According to r2SCAN+rVV10, RbPtPaSe3 (Cmcm, no. 63) has a Rb 4p PDOS per atom integrated over occupied states of 6.0, a centre of gravity of the occupied Rb 4p states with respect to the top of the valence band of -11.62 eV, a Pt 5d PDOS per atom integrated over occupied states of 8.9, a centre of gravity of the occupied Pt 5d states with respect to the top of the valence band of -2.97 eV, a Pa 6d PDOS per atom integrated over occupied states of 2.9 and a Pa 5f PDOS per atom integrated over occupied states of 1.7.
According to DFT (r2SCAN), NiRhZnIn (F-43m, no. 216) has a Ni 3d PDOS per atom integrated over occupied states of 9.0, a barycentre of the filled part of the Ni 3d band referenced to the Fermi energy of -1.80 eV, a Rh 4d PDOS per atom integrated over occupied states of 8.6, a barycentre of the filled part of the Rh 4d band referenced to the Fermi energy of -2.61 eV, a Zn 3d PDOS per atom integrated over occupied states of 10 and a barycentre of the filled part of the Zn 3d band referenced to the Fermi energy of -7.48 eV.
According to DFT (r2SCAN), WFeRhPt (I-4m2) has a W 5d PDOS per atom integrated over occupied states of 4.9, a barycentre of the filled part of the W 5d band referenced to the Fermi energy of -3.44 eV, a Fe 3d PDOS per atom integrated over occupied states of 6.6, a barycentre of the filled part of the Fe 3d band referenced to the Fermi energy of -3.17 eV, a Rh 4d PDOS per atom integrated over occupied states of 8.3 and a barycentre of the filled part of the Rh 4d band referenced to the Fermi energy of -3.37 eV.
At the r2SCAN+U level, BaYVO4 (Pnma, no. 62) shows a Ba 5p PDOS per atom integrated over occupied states of 5.9, a centre of gravity of the occupied Ba 5p states with respect to the top of the valence band of -12.66 eV, an Y 4d PDOS per atom integrated over occupied states of 1.2, a centre of gravity of the occupied Y 4d states with respect to the top of the valence band of -4.32 eV, a V 3d PDOS per atom integrated over occupied states of 3.2 and a centre of gravity of the occupied V 3d states with respect to the top of the valence band of -2.50 eV.
According to DFT (r2SCAN), ScMg2Ga6 (P6/mmm, no. 191) has a Sc 3d PDOS per atom integrated over occupied states of 2.0, a barycentre of the filled part of the Sc 3d band referenced to the Fermi energy of -1.88 eV, a Ga 4s PDOS per atom integrated over occupied states of 1.1, a barycentre of the filled part of the Ga 4s band referenced to the Fermi energy of -6.78 eV, a Ga 4p PDOS per atom integrated over occupied states of 2.4 and a barycentre of the filled part of the Ga 4p band referenced to the Fermi energy of -3.81 eV.
According to DFT (r2SCAN), SrLaNi2Sn4 (Amm2, no. 38) has a La 5d PDOS per atom integrated over occupied states of 2.2, a barycentre of the filled part of the La 5d band referenced to the Fermi energy of -2.26 eV, a La 4f PDOS per atom integrated over occupied states of 0.2, a barycentre of the filled part of the La 4f band referenced to the Fermi energy of -1.51 eV, a Ni 3d PDOS per atom integrated over occupied states of 9.0 and a barycentre of the filled part of the Ni 3d band referenced to the Fermi energy of -1.84 eV.
According to DFT (r2SCAN), Ba2PaZrO6 (P4/mmm) has a Ba 5p PDOS per atom integrated over occupied states of 5.9, a barycentre of the filled part of the Ba 5p band referenced to the Fermi energy of -15.28 eV, a Pa 6d PDOS per atom integrated over occupied states of 1.5, a barycentre of the filled part of the Pa 6d band referenced to the Fermi energy of -6.79 eV, a Pa 5f PDOS per atom integrated over occupied states of 1.9 and a barycentre of the filled part of the Pa 5f band referenced to the Fermi energy of -3.17 eV.
According to DFT (r2SCAN), CaScPt2Al (I-4m2, no. 119) has a Sc 3d PDOS per atom integrated over occupied states of 1.9, a barycentre of the filled part of the Sc 3d band referenced to the Fermi energy of -2.81 eV, a Pt 5d PDOS per atom integrated over occupied states of 9.1, a barycentre of the filled part of the Pt 5d band referenced to the Fermi energy of -3.78 eV, an Al 3p PDOS per atom integrated over occupied states of 2.4 and a barycentre of the filled part of the Al 3p band referenced to the Fermi energy of -3.25 eV.
At the r2SCAN+rVV10 level, EuGa2Te4 (Cccm) shows a Eu 5d PDOS per atom integrated over occupied states of 1.3, a Eu 4f PDOS per atom integrated over occupied states of 6.9, a barycentre of the filled part of the Eu 4f band referenced to the Fermi energy of -0.11 eV, a Ga 4s PDOS per atom integrated over occupied states of 1.2, a barycentre of the filled part of the Ga 4s band referenced to the Fermi energy of -7.45 eV and a Ga 4p PDOS per atom integrated over occupied states of 1.8.
At the DFT (r2SCAN) level, RbInH2 (Cmcm) shows a Rb 4p PDOS per atom integrated over occupied states of 6.0, a centre of gravity of the occupied Rb 4p states with respect to the top of the valence band of -12.23 eV, an In 5s PDOS per atom integrated over occupied states of 1.1, a centre of gravity of the occupied In 5s states with respect to the top of the valence band of -6.24 eV, an In 5p PDOS per atom integrated over occupied states of 2.3 and a centre of gravity of the occupied In 5p states with respect to the top of the valence band of -2.55 eV.
At the r2SCAN+rVV10 level, C9H11Cl3N6Pt (P2_1/m, no. 11) shows a Pt 5d PDOS per atom integrated over occupied states of 7.9, a centre of gravity of the occupied Pt 5d states with respect to the top of the valence band of -3.89 eV, a C 2p PDOS per atom integrated over occupied states of 2.8, a centre of gravity of the occupied C 2p states with respect to the top of the valence band of -4.36 eV, a N 2p PDOS per atom integrated over occupied states of 3.3 and a centre of gravity of the occupied N 2p states with respect to the top of the valence band of -5.15 eV.
According to DFT (r2SCAN), TmRh2Si2 (I4/mmm, no. 139) has a Tm 5d PDOS per atom integrated over occupied states of 2.1, a barycentre of the filled part of the Tm 5d band referenced to the Fermi energy of -3.11 eV, a Rh 4d PDOS per atom integrated over occupied states of 8.4, a barycentre of the filled part of the Rh 4d band referenced to the Fermi energy of -3.53 eV, a Si 3p PDOS per atom integrated over occupied states of 2.8 and a barycentre of the filled part of the Si 3p band referenced to the Fermi energy of -4.16 eV.
At the DFT (r2SCAN) level, Li2Ca2Si5O13 (P-1, no. 2) shows a Si 3p PDOS per atom integrated over occupied states of 0.9, a centre of gravity of the occupied Si 3p states with respect to the top of the valence band of -4.45 eV, an O 2p PDOS per atom integrated over occupied states of 5.2 and a centre of gravity of the occupied O 2p states with respect to the top of the valence band of -2.50 eV.
According to DFT (r2SCAN), Tb3Cu4Si4 (Immm, no. 71) has a Tb 5d PDOS per atom integrated over occupied states of 2.4, a barycentre of the filled part of the Tb 5d band referenced to the Fermi energy of -2.75 eV, a Cu 3d PDOS per atom integrated over occupied states of 9.7, a barycentre of the filled part of the Cu 3d band referenced to the Fermi energy of -3.40 eV, a Si 3p PDOS per atom integrated over occupied states of 3.2 and a barycentre of the filled part of the Si 3p band referenced to the Fermi energy of -2.88 eV.
At the r2SCAN+rVV10 level, AcIF2 (P-3m1, no. 164) shows a F 2p PDOS per atom integrated over occupied states of 5.4 and a centre of gravity of the occupied F 2p states with respect to the top of the valence band of -4.89 eV.
According to DFT (r2SCAN), CdPd3O4 (Pm-3n, no. 223) has a Cd 4d PDOS per atom integrated over occupied states of 10, a barycentre of the filled part of the Cd 4d band referenced to the Fermi energy of -8.80 eV, a Pd 4d PDOS per atom integrated over occupied states of 8.6, a barycentre of the filled part of the Pd 4d band referenced to the Fermi energy of -3.06 eV, an O 2p PDOS per atom integrated over occupied states of 5.0 and a barycentre of the filled part of the O 2p band referenced to the Fermi energy of -4.99 eV.
At the DFT (r2SCAN) level, Ca2NiCuN (P4/mmm, no. 123) shows a Ni 3d PDOS per atom integrated over occupied states of 8.7, a barycentre of the filled part of the Ni 3d band referenced to the Fermi energy of -2.28 eV, a Cu 3d PDOS per atom integrated over occupied states of 9.9, a barycentre of the filled part of the Cu 3d band referenced to the Fermi energy of -2.85 eV, a N 2p PDOS per atom integrated over occupied states of 4.6 and a barycentre of the filled part of the N 2p band referenced to the Fermi energy of -4.12 eV.
At the r2SCAN+rVV10 level, Li3LaY2Te6 (C2/m, no. 12) shows a Te 5p PDOS per atom integrated over occupied states of 4.8 and a centre of gravity of the occupied Te 5p states with respect to the top of the valence band of -1.88 eV.
According to DFT (r2SCAN), LaRhPdSn (P-3m1, no. 164) has a Pd 4d PDOS per atom integrated over occupied states of 9.3, a barycentre of the filled part of the Pd 4d band referenced to the Fermi energy of -3.21 eV, a Sn 5s PDOS per atom integrated over occupied states of 1.3, a barycentre of the filled part of the Sn 5s band referenced to the Fermi energy of -8.01 eV, a Sn 5p PDOS per atom integrated over occupied states of 2.7 and a barycentre of the filled part of the Sn 5p band referenced to the Fermi energy of -3.04 eV.
According to DFT (r2SCAN), CaHf2TiN4 (Imma, no. 74) has a Hf 5d PDOS per atom integrated over occupied states of 2.2, a barycentre of the filled part of the Hf 5d band referenced to the Fermi energy of -4.72 eV, a Ti 3d PDOS per atom integrated over occupied states of 2.5, a barycentre of the filled part of the Ti 3d band referenced to the Fermi energy of -3.04 eV, a N 2p PDOS per atom integrated over occupied states of 4.3 and a barycentre of the filled part of the N 2p band referenced to the Fermi energy of -4.59 eV.
According to DFT (r2SCAN), Y2HfZrAs4 (P2/m, no. 10) has an Y 4d PDOS per atom integrated over occupied states of 2.1, a Hf 5d PDOS per atom integrated over occupied states of 2.9, a Zr 4d PDOS per atom integrated over occupied states of 2.9, a barycentre of the filled part of the Zr 4d band referenced to the Fermi energy of -3.23 eV, an As 4s PDOS per atom integrated over occupied states of 1.5 and a barycentre of the filled part of the As 4s band referenced to the Fermi energy of -11.60 eV.
At the DFT (r2SCAN) level, Rb2Mo3O9(SeO3) (P6_3, no. 173) shows a Rb 4p PDOS per atom integrated over occupied states of 6.0, a centre of gravity of the occupied Rb 4p states with respect to the top of the valence band of -8.61 eV, a Mo 4d PDOS per atom integrated over occupied states of 3.4, a centre of gravity of the occupied Mo 4d states with respect to the top of the valence band of -4.09 eV, a Se 4p PDOS per atom integrated over occupied states of 2.1 and a centre of gravity of the occupied Se 4p states with respect to the top of the valence band of -4.19 eV.
According to r2SCAN+rVV10, Bi4GeSe7 (P-3m1, no. 164) has a Se 4p PDOS per atom integrated over occupied states of 4.5 and a centre of gravity of the occupied Se 4p states with respect to the top of the valence band of -2.55 eV.
At the DFT (r2SCAN) level, InGa7As8 (F-43m, no. 216) shows an In 5s PDOS per atom integrated over occupied states of 1.0, a centre of gravity of the occupied In 5s states with respect to the top of the valence band of -6.00 eV, an In 5p PDOS per atom integrated over occupied states of 1.7, a Ga 4s PDOS per atom integrated over occupied states of 1.1, a centre of gravity of the occupied Ga 4s states with respect to the top of the valence band of -6.96 eV and a Ga 4p PDOS per atom integrated over occupied states of 1.8.